Computed values

| formula | system | method | remark | common logarithm of the barrier-crossing rate coefficient in s⁻¹ at 100 °C | common logarithm of the barrier-crossing rate coefficient in s⁻¹ at 200 °C | common logarithm of the barrier-crossing rate coefficient in s⁻¹ at 300 °C | common logarithm of the barrier-crossing rate coefficient in s⁻¹ at 400 °C |
|---|---|---|---|---|---|---|---|
| (0001)-oriented beta-Si<sub>3</sub>N<sub>4</sub> with surface concentrations of 6.0 NH<sub>2</sub>/nm2 and 6.0 NH/nm2 | reaction N-H* + N-Ta(NH2)4* → (N)2Ta(NH2)3* + NH3 (condensation; following N-H* + TaCl5 → N-TaCl4* + HCl and then N-TaCl4* + NH3 → N-TaCl3(NH2)* + HCl and then N-TaCl3(NH2)* + NH3 → N-TaCl2(NH2)2* + HCl and then N-TaCl2(NH2)2* + NH3 → N-TaCl(NH2)3* + HCl and then N-TaCl(NH2)3* + NH3 → N-Ta(NH2)4* + HCl; the grafted Ta is bonded to one NH of the surface), lateral cell size 1.50 nm² | transition-state theory on HSE06-D3(BJ)//r2SCAN+rVV10 | not checked against measurements; may be largely strain | -4.3 | -1.1 | 1.0 | 2.4 |